First-principles data

formula, system, functional, remark, result
H–Si(110) (every top-layer Si singly H-terminated), "reaction Si-H* + Ge2H6 → Si-GeH2(GeH3)* + H2, 1.25 nm² slab cell, gas phase at 10 Pa", transition-state theory on ωB97M-V//r2SCAN+rVV10, r2SCAN+rVV10 missed its lab check on sticking probabilities; a lower path may exist; with estimated vibrations, log10 of the rate constant of the reaction from the adsorbed state in s⁻¹ (250 °C) -15.2
bare TiSi2 (C54) (001), "reaction MoCl5 → MoCl4* + Cl* at a full inhibitor layer of aniline (bound by aniline → C6H6N* + H*; 4.5 per nm²), 1.57 nm² slab cell, gas phase at 10 Pa", transition-state theory on optB88-vdW//r2SCAN+rVV10, "not checked against measurements; from a constrained structure, not a true saddle; its electronic state is in doubt; other bonds change too; the adsorbed precursor is ionized, so this holds only at about one per cell; the inhibitors move aside, over an unknown barrier; the slab has a lower form; the top may be a constrained point on the way into the layer; with estimated vibrations", log10 of the rate constant of the reaction from the adsorbed state in s⁻¹ (400 °C) -8.6
"wurtzite CoO(0001) with 5.7 bridging OH per nm² (a model of cobalt's native oxide), carrying the product of Ru(dmbd)(CO)3 → Ru(dmbd)(CO)2* + CO", "reaction Ru(dmbd)(CO)2* + H2 → RuH(CO)2(dmbd·H)*, 1.40 nm² slab cell, gas phase at 10 Pa", transition-state theory on optB88-vdW//r2SCAN+rVV10, not checked against measurements; this method nearly closes the oxide's gap, log10 of the rate constant of the reaction from the adsorbed state in s⁻¹ (250 °C) -4.0
bare amorphous HfO2, "reaction [C6H6N]* + Ru(tmm)(CO)3 → [C6H6N]Ru(tmm)(CO)2* + CO (Ru(tmm)(CO)3 = tricarbonyl(trimethylenemethane)ruthenium) at a full inhibitor layer of aniline (bound by aniline → C6H6N* + H*; 1.7 per nm²), 1.19 nm² cell, gas at 10 Pa", transition-state theory on optB88-vdW//r2SCAN+rVV10, not checked against measurements; an unconfirmed saddle; one patch of a glass that a learned potential made; with estimated vibrations, log10 of the rate constant of the reaction from the adsorbed state in s⁻¹ (250 °C) -7.8
clean (111) facet of Rh, "reaction Ru(EtCp)2 → Ru(EtCp)* + EtCp* (Ru(EtCp)2 = bis(ethylcyclopentadienyl)ruthenium) at a full inhibitor layer of (dimethylamino)trimethylsilane (bound by SiMe3(NMe2) → SiC5H14N* + ½ H2; 2.0 per nm²), less one molecule per cell,, 0.99 nm² slab cell, gas phase at 10 Pa", transition-state theory on optB88-vdW//r2SCAN+rVV10, "not checked against measurements; crowded by its periodic images; from a constrained structure, not a true saddle; its electronic state is in doubt; r2SCAN+rVV10's magnetism here may be an artefact; with estimated vibrations", log10 of the rate constant of the reaction from the adsorbed state in s⁻¹ (250 °C) 1.7
pristine TiN(100), "reaction [C3H5O]* + Ru(tmm)(CO)3 → [C3H5O]Ru(tmm)(CO)2* + CO (Ru(tmm)(CO)3 = tricarbonyl(trimethylenemethane)ruthenium) at a full inhibitor layer of acetone (bound by acetone → C3H5O* + ½ H2; 3.4 per nm²), 1.78 nm² slab cell, gas phase at 10 Pa", transition-state theory on rev-vdW-DF2//r2SCAN+rVV10, "not checked against measurements; a higher saddle may lie on the way; from a constrained structure, not a true saddle; its electronic state is in doubt; the constraint may raise the top; the true top may be higher; with estimated vibrations", log10 of the rate constant of the reaction from the adsorbed state in s⁻¹ (250 °C) -14.9
clean (0001) facet of Co, "reaction [C2H5O]* + HfCl4 → Cl* + [C2H5O]HfCl3 at a full inhibitor layer of ethanol (bound by EtOH → C2H5O* + ½ H2; 5.4 per nm²), 1.47 nm² slab cell, gas phase at 10 Pa", transition-state theory on rev-vdW-DF2//r2SCAN+rVV10, "not checked against measurements; a lower path may exist; from a constrained structure, not a true saddle; the top may be a constrained point on the way into the layer; with estimated vibrations", log10 of the rate constant of the reaction from the adsorbed state in s⁻¹ (250 °C) 3.2; log10 of the reaction probability per collision (250 °C) -11.3
a-SiO2 in the dried state (surface concentration of free OH: 1.4/nm²) with Si sites that are strained and exposed, "reaction [C6H5N]H* + Hf(NMe2)4 → [C6H5N]Hf(NMe2)3* + HNMe2 (Hf(NMe2)4 = tetrakis(dimethylamido)hafnium) at a full inhibitor layer of aniline (bound by aniline → C6H6N* + H*; 1.4 per nm²), 1.45 nm² slab cell, gas phase at 10 Pa", transition-state theory on r2SCAN+rVV10, not checked against measurements; a higher saddle may lie on the way; an unconfirmed saddle; one patch of a glass that a learned potential made; the slab has a lower form; with estimated vibrations, log10 of the rate constant of the reaction from the adsorbed state in s⁻¹ (250 °C) -1.9
clean (0001) facet of Ru, "reaction Ru(tmm)(CO)3 → Ru(tmm)(CO)2* + CO* (Ru(tmm)(CO)3 = tricarbonyl(trimethylenemethane)ruthenium) at a full inhibitor layer of (dimethylamino)dimethyl(octyl)silane (bound by SiMe2(nOct)(NMe2) → SiC12H28N* + ½ H2; 1.9 per nm²), less one molecule per cell,, 1.57 nm² slab cell, gas phase at 10 Pa", transition-state theory on rev-vdW-DF2//r2SCAN+rVV10, "not checked against measurements; from a constrained structure, not a true saddle; the rate leaves out the wait in a deeper state, so may be far too fast; the reference layer relaxed to a lower form; the top may be a constrained point on the way into the layer; with estimated vibrations", log10 of the rate constant of the reaction from the adsorbed state in s⁻¹ (250 °C) 11.7; log10 of the reverse rate constant in s⁻¹ (250 °C) -13.9; log10 of the reaction probability per collision (250 °C) -3.5
bare Cu(111), "reaction [C6H6N]* + Ir(MeCp)(chd) → MeCp* + [C6H6N]Ir(chd) (Ir(MeCp)(chd) = (1,3-cyclohexadiene)(methylcyclopentadienyl)iridium) at a full inhibitor layer of aniline (bound by aniline → C6H6N* + ½ H2; 5.4 per nm²), 1.48 nm² cell, gas at 10 Pa", transition-state theory on optB88-vdW//r2SCAN+rVV10, "not checked against measurements; a surface atom is drawn up, over an unknown barrier; an inhibitor lifts off the surface, over an unknown barrier; from a constrained structure, not a true saddle; with estimated vibrations", log10 of the rate constant of the reaction from the adsorbed state in s⁻¹ (250 °C) -15.5
bare W(110), "reaction WCl5 → WCl4* + Cl* at a full inhibitor layer of butanethiol (bound by BuSH → C4H9S* + ½ H2; 6.1 per nm²), 1.48 nm² cell, gas at 10 Pa", transition-state theory on optB88-vdW//r2SCAN+rVV10, "not checked against measurements; from a constrained structure, not a true saddle; the adsorbed precursor is ionized, so this holds only at about one per cell; the inhibitors move aside, over an unknown barrier; the top may be a constrained point on the way into the layer; with estimated vibrations", log10 of the rate constant of the reaction from the adsorbed state in s⁻¹ (400 °C) -14.2
clean (111) facet of Pt, "reaction MoO2(acac)2 → MoO2(acac)* + acac* (MoO2(acac)2 = bis(acetylacetonato)dioxomolybdenum), 1.67 nm² slab cell, gas phase at 10 Pa", transition-state theory on rev-vdW-DF2//r2SCAN+rVV10, this method missed its lab check on sticking probabilities; a lower path may exist; a structure isn't fully relaxed; the saddle covers only part of the step; with estimated vibrations, log10 of the rate constant of the reaction from the adsorbed state in s⁻¹ (250 °C) 1.6
amorphous WO3 with 4.1 OH/nm² (model of the native oxide on W), "reaction MoCl5 → MoCl4* + Cl* at a full inhibitor layer of 3-hexyne (bound by hexyne + H* → C6H11*; 2.7 per nm²), less one molecule per cell,, 1.46 nm² slab cell, gas phase at 10 Pa", transition-state theory on rev-vdW-DF2//r2SCAN+rVV10, not checked against measurements; one patch of a glass that a learned potential made; with estimated vibrations, log10 of the rate constant of the reaction from the adsorbed state in s⁻¹ (400 °C) 6.8
bare Si-Co-Si-terminated CoSi2(111) surface, "reaction [C6H5N]H* + MoO2Cl2 → [C6H5N]MoOCl2(OH)* at a full inhibitor layer of aniline (bound by aniline → C6H6N* + H*; 3.6 per nm²), 1.10 nm² slab cell, gas phase at 10 Pa", transition-state theory on rev-vdW-DF2//r2SCAN+rVV10, not checked against measurements; an unconfirmed saddle; with estimated vibrations, log10 of the rate constant of the reaction from the adsorbed state in s⁻¹ (400 °C) -1.5
hydroxylated rutile SnO2(110) carrying 4.7 terminal OH per nm² and 4.7 bridging OH per nm², "reaction O-H* + MoO2Cl2 → O-MoOCl2(OH)*, 1.29 nm² slab cell, gas phase at 10 Pa", transition-state theory on optB88-vdW//r2SCAN+rVV10, r2SCAN+rVV10 missed its lab check on sticking probabilities; a lower path may exist; other bonds change too; sensitive to the slab's thickness; with estimated vibrations, log10 of the rate constant of the reaction from the adsorbed state in s⁻¹ (250 °C) 8.5
hydrogen-passivated Si0.5Ge0.5(100)-(2×1) surface with a single H on every dimer atom, "reaction Ge-H* + PH2(tBu) → Ge-PH2* + isobutane (PH2(tBu) = (tert-butyl)phosphine), 1.22 nm² slab cell, gas phase at 10 Pa", transition-state theory on ωB97M-V//r2SCAN+rVV10, r2SCAN+rVV10 missed its lab check on sticking probabilities; a lower path may exist; a structure isn't fully relaxed; its electronic state is in doubt; one random arrangement of the alloy; with estimated vibrations, log10 of the rate constant of the reaction from the adsorbed state in s⁻¹ (250 °C) -20.5
amorphous Al2O3 surface with an OH density of 7.2 nm⁻² and chemisorbed O-Ru(EtCp)* formed when Ru(EtCp)(NC4H4) reacts at O-H* and releases pyrrole, "reaction Ru(EtCp)* + H2 → RuH* + EtCpH, 1.11 nm² slab cell, gas phase at 10 Pa", transition-state theory on optB88-vdW//r2SCAN+rVV10, "not checked against measurements; from a constrained structure, not a true saddle; one patch of a glass that a learned potential made; the precursor's own reaction is doubtful; the reference surface relaxed to a lower form; the slab has a lower form; with estimated vibrations", log10 of the rate constant of the reaction from the adsorbed state in s⁻¹ (250 °C) 4.8
"bare NiSi(010), in the setting Pnma, whose b is the shortest axis", "reaction Hf(NMe2)4 → C8H23HfN4* + H* (by C-H scission; Hf(NMe2)4 = tetrakis(dimethylamido)hafnium) at a full inhibitor layer of aniline (bound by aniline → C6H6N* + H*; 2.7 per nm²), 1.13 nm² cell, gas at 10 Pa", transition-state theory on optB88-vdW//r2SCAN+rVV10, not checked against measurements; the slab has a lower form; with estimated vibrations, log10 of the rate constant of the reaction from the adsorbed state in s⁻¹ (250 °C) -7.2
"amorphous Si3N4 with 4.3 NH2 and 4.3 NH per nm², carrying the product of RuCpEt(CO)2 → RuC9H10O2* (with new covalent bonds)", "reaction Ru(C5H5)Et(CO)2* + H2 → RuH(C5H5)(CO)2* + C2H6, 1.16 nm² slab cell, gas phase at 10 Pa", transition-state theory on HSE06-D3(BJ)//r2SCAN+rVV10, "not checked against measurements; a higher saddle may lie on the way; an approximate top, which may be no true saddle; its edge-sharing tetrahedra may be unusually reactive; one patch of a glass that a learned potential made; the adsorbed and transition states count from slightly different forms of the surface; the reference surface relaxed to a lower form; the slab has a lower form; with estimated vibrations", log10 of the rate constant of the reaction from the adsorbed state in s⁻¹ (250 °C) -7.5
hydroxylated m-ZrO2(-111) surface (4.5 bridging OH/nm²), "reaction O-H* + HfCl4 → O-HfCl3* + HCl at a full inhibitor layer of (dimethylamino)trimethylsilane (bound by SiMe3(NMe2) + H* → SiC3H9* + C2H7N; 3.0 per nm²), 1.33 nm² slab cell, gas phase at 10 Pa", transition-state theory on rev-vdW-DF2//r2SCAN+rVV10, "not checked against measurements; from a constrained structure, not a true saddle; the top may be a constrained point on the way into the layer; with estimated vibrations", log10 of the rate constant of the reaction from the adsorbed state in s⁻¹ (250 °C) -4.9
clean (110) facet of Mo, "reaction Ta(NtBu)(NMe2)3 → Ta(NtBu)(NMe2)2* + NMe2* (Ta(NtBu)(NMe2)3 = (tert-butylimido)tris(dimethylamido)tantalum) at a full inhibitor layer of (dimethylamino)trimethylsilane (bound by SiMe3(NMe2) → SiC5H14N* + ½ H2; 2.0 per nm²), 1.54 nm² slab cell, gas phase at 10 Pa", transition-state theory on rev-vdW-DF2//r2SCAN+rVV10, "not checked against measurements; from a constrained structure, not a true saddle; the inhibitors move aside, over an unknown barrier; with estimated vibrations", log10 of the rate constant of the reaction from the adsorbed state in s⁻¹ (250 °C) -7.9
hydroxylated (0001) surface of wurtzite ZnO with 5.6 bridging OH groups per nm², "reaction HfCl4 → HfCl3* + Cl* at a full inhibitor layer of (dimethylamino)trimethylsilane (bound by SiMe3(NMe2) + H* → SiC3H9* + C2H7N; 2.8 per nm²), less one molecule per cell,, 1.44 nm² slab cell, gas phase at 10 Pa", transition-state theory on ωB97M-V//r2SCAN+rVV10, not checked against measurements; the polar slab has an unscreened field; with estimated vibrations, log10 of the rate constant of the reaction from the adsorbed state in s⁻¹ (250 °C) 6.9
"amorphous MoO3 with 4.1 OH per nm² (a model of molybdenum's native oxide), carrying the product of Ru(chd)(CO)3 → Ru(chd)(CO)2* + CO", "reaction Ru(chd)(CO)2* + H2 → Ru(chd)(CO)(H2)* + CO, 1.46 nm² slab cell, gas phase at 10 Pa", transition-state theory on optB88-vdW//r2SCAN+rVV10, "not checked against measurements; an approximate top, which may be no true saddle; one patch of a glass that a learned potential made; the precursor's own reaction is doubtful; with estimated vibrations", log10 of the rate constant of the reaction from the adsorbed state in s⁻¹ (250 °C) -2.7
4H-SiC(0001) surface with one OH group bonded to each topmost Si, "reaction O-H* + Hf(MeCp)2Me(OMe) → O-Hf(MeCp)2Me* + MeOH (Hf(MeCp)2Me(OMe) = methoxo(methyl)bis(methylcyclopentadienyl)hafnium), 0.98 nm² slab cell, gas phase at 10 Pa", transition-state theory on ωB97M-V//r2SCAN+rVV10, r2SCAN+rVV10 missed its lab check on sticking probabilities; on the hexagonally stacked one of this polytype's two terraces; with estimated vibrations, log10 of the rate constant of the reaction from the adsorbed state in s⁻¹ (250 °C) -4.9